With DD-r²SCANH with spin-orbit coupling, we obtain for CsAg2BiS3 (P21/c, no. 14) a minimum direct energy gap less the fundamental gap with the dielectric-dependent hybrid DD-r²SCANH of 0.10 eV.

Calculations on PdCu2 (I4/mmm, no. 139) with DFT-r2SCAN yield an average volume per atom of 13 Å3/atom.

Calculations on a (011) slab of Sc3Ag4Al4 (Immm, no. 71) with DFT-r2SCAN yield an E_vac − EF of 3.7 eV.

With DFT-r2SCAN, we obtain for a (010) slab of SiPN3 (Cc, no. 9) a surface formation energy of 1.7 J/m².

With DFT-r2SCAN, we obtain for a (100) slab of BiMg2O4 (Fd-3m, no. 227) a surface formation energy of 1.0 J/m².

Calculations on SrZrO3 (Pnma, no. 62) with HSE06 (on a learned potential's structures, which DFT didn't relax again where its forces were small, with any size correction from that potential's own relaxations, and in HSE06's lattice) yield a HSE06 migration barrier of interstitial Cu along the lowest-energy path of 0.745 eV.

Calculations on BaGe2P2 (P42mc, no. 105) with DFT-HSE06 yield a computed electronic band gap of 1.2 eV.

With DFT-r2SCAN, we obtain for a (11-2) slab of Pd7Ga3 (C2/m, no. 12) an adsorption energy of the undissociated H2S molecule with the r²SCAN meta-GGA of -0.76 eV.

Calculations on YPd2In2 (P21/m, no. 11) with DFT-r2SCAN yield a mean E_vac for a set of vacancies of 1.14 eV.

With r²SCAN0, we obtain for SrZr(BO3)2 (R-3, no. 148) a magnetization M of 0.0 μB per atom.

Calculations on rhombohedral Sb2Te3 (R-3m, no. 166) with r²SCAN+U+rVV10 yield an E_exfol of 20.4 meV Å⁻².

Calculations on a (100) slab of P4O8 (C2/c, no. 15) with r²SCAN+rVV10 yield a surface formation energy of 0.2 J/m².

With r²SCAN0, we obtain for Sr26ScO27 (Fm-3m, no. 225) a density of 5.09 g/cc and a formation energy with respect to competing phases of 36 meV per atom.

Calculations on Sc2SeS2 (Fddd) with r²SCAN+rVV10 yield a shear modulus of 41 GPa and an E of 100 GPa.

Calculations on a (110) slab of cubic perovskite SrCoO3 with DFT-r2SCAN yield a surface formation energy of 0.9 J/m².

Calculations on Ac5C2Br9 (P-1, no. 2) with DFT-r2SCAN yield a bulk elastic modulus of 29 GPa.